Calculated properties

PBEsol gives ScPb2TaO6 (P4/mcc) an energy relative to the I4/m order of 23.45 meV/atom.

r2SCAN gives ordered CaHf0.5Ti0.5O3 (P4/mbm) an energy relative to the I4/m order of 3.949 meV/atom.

vdW-DF-cx predicts that K2NaLaF6 (P4/mcc) (remark: doubtful: it includes the strain energy of another functional's geometry) has an energy relative to the I4/m order of 52.43 meV/atom.